{"compound": "ZnTe", "space_group": "F-43m", "system": "perfect 60° dislocation, Burgers vector 1/2⟨110⟩, line along ⟨110⟩, glide plane (111), core structure: glide set, with a 5/7 ring and a single period, dipole array with cores 21 Å apart", "method": "r2SCAN", "remark": "not checked against measurements", "minimum relative change in atomic Voronoi volume at the Te core, relative to bulk [%]": -6.4, "max[(V_Voronoi − V_bulk)/V_bulk] over atoms at the Te core [%]": 15.5}